We ran PBE on a zirconium cobalt trihydride(100) slab [Cmcm, orthorhombic] (slab thickness = 7.1 Å) and found that its E_vac − E_F is 3.7 eV.
When a (10-10) film of nickel (~9 Å thick, outermost Ni replaced by Pt) is calculated with PBE, the density of states within about 0.2 eV of the Fermi energy is 1.740 states/eV per atom, the spin polarization P close to the Fermi level is -65.26 % and the maximum atom-resolved spin moment is 0.735 μ_B.
When CaGeSi [R3m, rhombohedral] is calculated with LDA (remark: without LO-TO splitting), the highest optical phonon frequency at Γ is 334 cm⁻¹.
When the As(Sb) defect in Ca3NSb [Pm-3m, cubic] (substituted fraction x = 1/7) is calculated with PBEsol, the lattice parameter a is 4.796 angstrom, the average distance from the dopant site to its 12 nearest neighbors is 3.361 angstrom and the ΔV/V (per-atom volumes) is -0.871 %.
When the neutral V(Ta) defect in CNTaZr [P3m1, trigonal] (36-atom simulation cell) is calculated with PBE, the mean outward NN displacement Δr around the defect is 0.105 angstrom and the largest displacement magnitude among host-lattice atoms is 0.149 angstrom.
We ran PBE on As2Co2Sr [I4/mmm, tetragonal] and found that its V/N is 18 A^3/atom.
When Cd2Zn4S3Te3 [Cm] is calculated with r2SCAN, the ΔH_f is -0.7 eV/atom.
When MoS3SeW [Cm, monoclinic] is calculated with PBE0@PBE, the computed bandgap is 2.0 eV.